Simulation summary

[PET-OMat-S (machine-learned potential)] Ca₄S₃ (R3̄m, no. 166): energy of formation = -1.80 eV per atom
[r2SCAN+SOC] Ag₈SbAs₂ (C2/m, no. 12) (remark: doubtful: it includes the strain energy of another functional's geometry): energy of formation = 0.11 eV per atom
[PET-OMat-S (machine-learned potential)] Co₅Ni₂ (C2/m, no. 12): energy of formation = 0.01 eV per atom
[HSE06] PdAu₆In₂ (C2/m, no. 12) (remark: doubtful: it includes the strain energy of another functional's geometry): energy of formation = -0.23 eV per atom
[PBEsol] MgLa2Zn (P4/mmm): energy of formation = -0.19 eV per atom
[WC] Cd3SSe2 (Cc) (remark: doubtful: it includes the strain energy of another functional's geometry): energy of formation = -0.57 eV per atom
[SCAN] Sc₃BiSe₆ (P2₁/m, no. 11) (remark: doubtful: it includes the strain energy of another functional's geometry): energy of formation = -1.46 eV per atom
[HSE06] Cs₂Tl₃Br₅ (C2/m, no. 12): energy of formation = -1.36 eV per atom
[LDA] Ag₂CdHg₃Al₂S₈ (C2, no. 5) (remark: doubtful: it includes the strain energy of another functional's geometry): energy of formation = -0.58 eV per atom
[r2SCAN+SOC] LiMoOsAl (F4̄3m, no. 216): energy of formation = -0.33 eV per atom
[PET-OMAD-S (machine-learned potential)] V2Mo3 (R-3m): energy of formation = -0.13 eV per atom
[PBEsol+D3(BJ)] KNa₂Au₃P₂ (R3̄m, no. 166) (remark: doubtful: it includes the strain energy of another functional's geometry): energy of formation = -0.37 eV per atom
[PBEsol] L21 YAg₂In: energy of formation = -0.42 eV per atom
[vdW-DF-cx] In₂ScAg₂Pd (I4/mmm, no. 139) (remark: doubtful: it includes the strain energy of another functional's geometry): energy of formation = -0.33 eV per atom
[r2SCAN+rVV10] CrSb₃Se₈ (R3̄m, no. 166): energy of formation = -0.34 eV per atom
[RPA@r2SCAN] V5Mo (Cmmm): energy of formation = -0.05 eV per atom
[r2SCAN] BaPdZn2 (R3m): energy of formation = -0.46 eV per atom
[MACE-MPA-0 (machine-learned potential)] MnFeCo₅ (P2/m, no. 10): energy of formation = 0.04 eV per atom
[r2SCAN] Ti₂CrZn (P4/mmm, no. 123): energy of formation = -0.08 eV per atom
[r2SCAN] Cs2TeCl4Br2 (I4/mmm): energy of formation = -1.48 eV per atom
[HSE06] Ti2Co3NiSiGe3 (P1): energy of formation = -0.24 eV per atom
[PBEsol+SOC] YScZnIn (P42/mmc) (remark: doubtful: it includes the strain energy of another functional's geometry): energy of formation = -0.41 eV per atom
[r2SCAN+SOC] YRu₂CP (Cmcm, no. 63): energy of formation = -0.81 eV per atom
[r2SCAN] HfAu₂Zn (Fm3̄m, no. 225): energy of formation = -0.46 eV per atom
[LDA] FeCoPBr (Pmm2, no. 25) (remark: doubtful: it includes the strain energy of another functional's geometry): energy of formation = -0.20 eV per atom
[r2SCAN+rVV10] Mg₂Hg₄MnZnTe₈ (I4̄2m, no. 121) (remark: doubtful: it includes the strain energy of another functional's geometry): energy of formation = -0.46 eV per atom
[optB88-vdW] NiTe (I4/m, no. 87) (remark: doubtful: it includes the strain energy of another functional's geometry): energy of formation = 0.04 eV per atom [experiment: NiTe (NiAs type, P63/mmc): formation enthalpy = -8.52 kcal/mol (298 K)]
[N12] Sn6Si3Ge (Cm) (remark: doubtful: it includes the strain energy of another functional's geometry): energy of formation = 0.13 eV per atom
[PBEsol] LaPt₃Al₂ (Cmcm, no. 63): energy of formation = -1.04 eV per atom
[N12] NbMo₂Se₄Te₂ (Cm, no. 8), two-dimensional crystal, 1-layer-thick film (remark: doubtful: it includes the strain energy of another functional's geometry): energy of formation = -0.65 eV per atom
[HSE06] Hf₃ScZn₂Al₆ (R3m, no. 160) (remark: doubtful: it includes the strain energy of another functional's geometry): energy of formation = -0.47 eV per atom
[PET-MAD-S 1.6+D3(BJ) (machine-learned potential)] MgAg2SiTe3S (Cm): energy of formation = -0.42 eV per atom